Calculated properties

| Crystal | Space group | Case | Theory | Volume [Å^3/atom] |
|---|---|---|---|---|
| Mo3Co3Cu intermetallic | R3m | under an applied pressure of 8 GPa | DFT-PBEsol | 12.4 |